{"compound": "CuSi2Zr2", "space_group": "C2/m, no. 12", "method": "r²SCAN", "mean interband ε2 from 800 to 2500 nm": 27}
{"compound": "IrNi4Pd3", "space_group": "I4/mmm, no. 139", "method": "r²SCAN", "mean interband ε2 from 800 to 2500 nm": 59}
{"compound": "RhPt3Zn", "space_group": "Cmcm", "method": "r²SCAN", "mean interband ε2 from 800 to 2500 nm": 66}
{"compound": "Ba2Pd3Ga", "space_group": "Cmcm", "method": "r²SCAN", "mean interband ε2 from 800 to 2500 nm": 20}
{"compound": "InSe3Sn2", "space_group": "I4/mmm, no. 139", "method": "r²SCAN+rVV10", "mean interband ε2 from 800 to 2500 nm": 20}
{"compound": "Ba2Pt9Sr", "space_group": "R-3m, no. 166", "method": "r²SCAN", "mean interband ε2 from 800 to 2500 nm": 36}
{"compound": "PtRh6Zn", "space_group": "C2/m, no. 12", "method": "r²SCAN", "mean interband ε2 from 800 to 2500 nm": 121}
{"compound": "Pt5Sc", "space_group": "Cmmm, no. 65", "method": "r²SCAN", "mean interband ε2 from 800 to 2500 nm": 50}
{"compound": "Al5Hf4Ni2", "space_group": "P2/m, no. 10", "method": "r²SCAN", "mean interband ε2 from 800 to 2500 nm": 42}
{"compound": "Al2Ba", "space_group": "C2/m, no. 12", "method": "r²SCAN", "mean interband ε2 from 800 to 2500 nm": 19}
{"compound": "Ag3Cu8Y", "space_group": "R3m, no. 160", "method": "r²SCAN", "mean interband ε2 from 800 to 2500 nm": 56}
{"compound": "Nb3V3Sb2", "space_group": "R32", "method": "r²SCAN", "mean interband ε2 from 800 to 2500 nm": 49}
{"compound": "CaScAu2Ga2", "space_group": "P-3m1", "method": "r²SCAN", "mean interband ε2 from 800 to 2500 nm": 15}
{"compound": "Ni2ZnGe2", "space_group": "P-3m1", "method": "r²SCAN", "mean interband ε2 from 800 to 2500 nm": 22}
{"compound": "La2Ru2Zn2C", "space_group": "C2/m", "method": "r²SCAN", "mean interband ε2 from 800 to 2500 nm": 37}
{"compound": "Al3Cu2Hf3Rh", "space_group": "P-62m, no. 189", "method": "r²SCAN", "mean interband ε2 from 800 to 2500 nm": 30}
{"compound": "Al4Fe3Zn", "space_group": "P4/mmm, no. 123", "method": "r²SCAN", "mean interband ε2 from 800 to 2500 nm": 32}
{"compound": "CLa2Mo2Si2", "space_group": "C2/m, no. 12", "method": "r²SCAN", "mean interband ε2 from 800 to 2500 nm": 28}
{"compound": "RhRu2Ta3", "space_group": "P4/mmm, no. 123", "method": "r²SCAN", "mean interband ε2 from 800 to 2500 nm": 48}
{"compound": "Ga4InLa2Zn3", "space_group": "P-4m2, no. 115", "method": "r²SCAN", "mean interband ε2 from 800 to 2500 nm": 36}
{"compound": "AuSn3Sr2", "space_group": "Fmmm, no. 69", "method": "r²SCAN", "mean interband ε2 from 800 to 2500 nm": 19}
{"compound": "SnTaV2", "space_group": "P4/mmm, no. 123", "method": "r²SCAN", "mean interband ε2 from 800 to 2500 nm": 28}
{"compound": "CuLi2Sn2", "space_group": "I41/amd, no. 141", "method": "r²SCAN", "mean interband ε2 from 800 to 2500 nm": 18}
{"compound": "Au10LaSr", "space_group": "Pmmm, no. 47", "method": "r²SCAN", "mean interband ε2 from 800 to 2500 nm": 29}